Simulation summary

Q: What does DFT (PBEsol) give for the band of the wag of CH2 bonded to C and Ru (mixed with the bend of OH bonded to Si; the lower in wavenumber of 2 such; one mode per cell) at the reacting site after the step O-H* + Ru(EtCp)(dmpd) → O-Ru(dmpd)* + EtCpH (dmpd = 2,4-dimethylpentadienyl) on (101) surface of α-cristobalite SiO2 with 4.9 Q³ silanols/nm² (simulation cell of 1.6 nm²) (remark: such values missed their lab check in r2SCAN+rVV10; the product may have lower forms)?
A: The harmonic wavenumber is 976 cm⁻¹.

Task: estimate the DFT (PBEsol) result for the band of the symmetric N-H stretch of weakly hydrogen-bonded NH2 bonded to Si (one mode per cell) at the reacting site before the step N-HfCl(NH2)2* + NH3 → N-Hf(NH2)3* + HCl (earlier: HfCl4 binds at N-H and loses Cl as HCl, then NH3 replaces the grafted group's Cl with NH2, releasing HCl (twice)) on β-Si3N4(0001) with surface densities of 6.0 nm⁻² for NH2 and 6.0 nm⁻² for NH (simulation cell of 1.5 nm²) (remark: such values missed their lab check in r2SCAN+rVV10).
Answer: harmonic wavenumber 3382 cm⁻¹

Task: estimate the r2SCAN+rVV10 result for the band of the Ge-O stretch of OH bonded to Ge (one mode per cell) at the reacting site after the step H2O(g) → OH* + H* (at neighbouring atoms of two dimers in one row (bare Ge and bare Ge)) on clean 2×1-reconstructed Si(001) surface (simulation cell of 2.4 nm²) (remark: the product may have lower forms).
Answer: harmonic wavenumber 646 cm⁻¹ and harmonic frequency with H replaced by D 629 cm⁻¹

Task: estimate the DFT (PBEsol) result for the band of the torsion of CH3 bonded to C (the higher in wavenumber of 2 such; one mode per cell) at the reacting site after the step SiH3(NiPr2) → SiH3* + NiPr2* on Ru(0001) (clean) (simulation cell of 1.0 nm²) (remark: such values missed their lab check in r2SCAN+rVV10; the product may have lower forms).
Answer: harmonic wavenumber 346 cm⁻¹

Q: What does r2SCAN+rVV10 give for the band of the antisymmetric N-C stretch of CH3 bonded to N (mixed with the rock of CH3 bonded to N; the lower in wavenumber of 2 such; one mode per cell) at the reacting site after the step SiMe2(NMe2)2 → SiMe2(NMe2)* + NMe2* on bare monoclinic HfO2(-111) (1.3 nm² cell) (remark: such values missed their lab check in r2SCAN+rVV10; the product may have lower forms)?
A: The harmonic wavenumber is 1049 cm⁻¹ and the harmonic frequency with H replaced by D is 827 cm⁻¹.

Q: What does DFT (PBEsol) give for the band of the antisymmetric W-O stretch of O bonded to Ga and W (mixed with the Ga-O stretch of O bonded to Ga and W; one mode per cell) at the reacting site after the step O-H* + O-WF5* → (O)2WF4* + HF (earlier: WF6 binds at O-H and loses F as HF) on amorphous InGaZnO4 with 6.9 OH per nm² (1.2 nm² cell) (remark: such values missed their lab check in r2SCAN+rVV10; one small patch, and a learned potential made the glass; the product may have lower forms)?
A: The harmonic wavenumber is 791 cm⁻¹.